DFT results

Calculations on the N vacancy neighboring Ge replacing Al (VN–GeAl) in w-aluminum nitride (net magnetization 1 μB (q = -1), 0 μB (q = -2), metastable geometry for q = -1) with HISS (remark: one charge is never the lowest (negative U); such values missed their lab check) yield a relaxation energy (charge -1, from the geometry of charge -2) of 1.01 eV, a Huang Rhys factor (charge -1, from the geometry of charge -2) of 31, an effective phonon energy (charge -1, along the -1/-2 configuration coordinate) of 28 meV, a relaxation energy (charge -2, from the geometry of charge -1) of 1.14 eV, a Huang Rhys factor (charge -2, from the geometry of charge -1) of 34 and an effective phonon energy (charge -2, along the -1/-2 configuration coordinate) of 29 meV. Calculations on interstitial O (O_i) in HZO (HfZrO4) (Pc, #7) (net magnetization 0 μB (q = +2), 1 μB (q = +1), metastable geometry for q = +2) with r2SCAN (remark: one charge is never the lowest (negative U); one charge would lose its carrier to a band; from an extrapolated curve; such values missed their lab check) yield a relaxation energy (charge +2, from the geometry of charge +1) of 1.02 eV. Calculations on a vacancy of O next to interstitial H in alpha-quartz SiO2 (P3221) (net spin 0 μB at charge +1 and 1 μB at charge 0) with DD-r2SCAN (remark: one charge is never the lowest (negative U); such values missed their lab check) yield a relaxation energy (charge +1, from the geometry of charge 0) of 3.14 eV. With DD-r2SCAN, we obtain for vanadium at a substitutional site in cubic carbon (C) (Fd-3m, #227) (total magnetic moment 1 μB for q = 0 and 2 μB for q = -1) (remark: such values missed their lab check) a relaxation energy (charge 0, from the geometry of charge -1) of 0.05 eV, a Huang Rhys factor (charge 0, from the geometry of charge -1) of 0.59, an effective phonon energy (charge 0, along the 0/-1 configuration coordinate) of 87 meV, a relaxation energy (charge -1, from the geometry of charge 0) of 0.05 eV, a Huang Rhys factor (charge -1, from the geometry of charge 0) of 0.61 and an effective phonon energy (charge -1, along the 0/-1 configuration coordinate) of 89 meV. Calculations on Si replacing Al (SiAl) in alpha-alumina (net magnetization 1 μB (q = 0), 0 μB (q = -1), metastable geometry for q = -1) with HSE06 (remark: one charge is never the lowest (negative U); such values missed their lab check) yield a relaxation energy (charge 0, from the geometry of charge -1) of 1.82 eV, a Huang Rhys factor (charge 0, from the geometry of charge -1) of 24, an effective phonon energy (charge 0, along the 0/-1 configuration coordinate) of 69 meV, a relaxation energy (charge -1, from the geometry of charge 0) of 1.64 eV, a Huang Rhys factor (charge -1, from the geometry of charge 0) of 22 and an effective phonon energy (charge -1, along the 0/-1 configuration coordinate) of 66 meV. With DD-r2SCAN, we obtain for La replacing Hf neighboring C replacing O (LaHf–CO) in monoclinic hafnium oxide (O site, CN = 4 (Hf), d_avg = 2.20 Å, M = 0 μB (q = -1), 1 μB (q = -2), metastable at q = -2) (remark: a lower electronic state was found; such values missed their lab check) a relaxation energy (charge -1, from the geometry of charge -2) of 2.07 eV, a Huang Rhys factor (charge -1, from the geometry of charge -2) of 52, an effective phonon energy (charge -1, along the -1/-2 configuration coordinate) of 37 meV and an effective phonon energy (charge -2, along the -1/-2 configuration coordinate) of 28 meV. Calculations on Ag replacing Zr (AgZr) in baddeleyite (zirconia) (total magnetic moment 0 μB for q = +1 and 1 μB for q = 0) with DD-r2SCAN (remark: the same atoms are lower as another defect; the spin is unsure; one charge is never the lowest (negative U); from an extrapolated curve; such values missed their lab check) yield a relaxation energy (charge +1, from the geometry of charge 0) of 4.54 eV. Calculations on W replacing Si (WSi) in 3C-silicon carbide (total magnetic moment 1 μB for q = +1 and 2 μB for q = 0) with HSE06 (remark: such values missed their lab check) yield a relaxation energy (charge +1, from the geometry of charge 0) of 0.31 eV, a Huang Rhys factor (charge +1, from the geometry of charge 0) of 3.7, an effective phonon energy (charge +1, along the +1/0 configuration coordinate) of 77 meV, a relaxation energy (charge 0, from the geometry of charge +1) of 0.30 eV, a Huang Rhys factor (charge 0, from the geometry of charge +1) of 3.6 and an effective phonon energy (charge 0, along the +1/0 configuration coordinate) of 75 meV. With DD-r2SCAN, we obtain for P replacing Si neighboring P replacing Si (PSi–PSi) in β-silicon nitride (total magnetic moment 1 μB for q = -1 and 0 μB for q = -2) (remark: it has rearranged away from the named sites; one charge is never the lowest (negative U); such values missed their lab check) a relaxation energy (charge -1, from the geometry of charge -2) of 1.38 eV, a Huang Rhys factor (charge -1, from the geometry of charge -2) of 27, an effective phonon energy (charge -1, along the -1/-2 configuration coordinate) of 46 meV, a relaxation energy (charge -2, from the geometry of charge -1) of 1.33 eV, a Huang Rhys factor (charge -2, from the geometry of charge -1) of 22 and an effective phonon energy (charge -2, along the -1/-2 configuration coordinate) of 54 meV. Calculations on F at an interstitial site neighboring Sn replacing Ga (F_i–Sn_Ga) in monoclinic IGZO (InGaZnO4) (P2/m, #10) (cation-ordered structure, total magnetic moment 1 μB for q = +1 and 0 μB for q = 0) with DD-r2SCAN (remark: from an extrapolated curve; such values missed their lab check) yield a relaxation energy (charge +1, from the geometry of charge 0) of 1.39 eV. Calculations on interstitial Si neighboring Ge at a substitutional site (Si_i–Ge_Si) in diamond cubic silicon (Fd-3m, #227) (net magnetization 1 μB (q = +1), 0 μB (q = 0), metastable geometry for q = +1) with HSE06 (remark: it has rearranged away from the named sites; one charge is never the lowest (negative U); such values missed their lab check) yield a relaxation energy (charge +1, from the geometry of charge 0) of 0.24 eV, a Huang Rhys factor (charge +1, from the geometry of charge 0) of 23, an effective phonon energy (charge +1, along the +1/0 configuration coordinate) of 10 meV, a relaxation energy (charge 0, from the geometry of charge +1) of 0.34 eV, a Huang Rhys factor (charge 0, from the geometry of charge +1) of 23 and an effective phonon energy (charge 0, along the +1/0 configuration coordinate) of 15 meV. With HISS, we obtain for H at an interstitial site neighboring Fe replacing Ga (H_i–Fe_Ga) in monoclinic gallium oxide (Ga site, CN = 6 (O), d_avg = 2.00 Å, M = 5 μB (q = +1), 4 μB (q = 0), metastable at q = +1) (remark: such values missed their lab check) a relaxation energy (charge +1, from the geometry of charge 0) of 1.11 eV, a Huang Rhys factor (charge +1, from the geometry of charge 0) of 21, an effective phonon energy (charge +1, along the +1/0 configuration coordinate) of 47 meV, a relaxation energy (charge 0, from the geometry of charge +1) of 1.08 eV, a Huang Rhys factor (charge 0, from the geometry of charge +1) of 22 and an effective phonon energy (charge 0, along the +1/0 configuration coordinate) of 43 meV.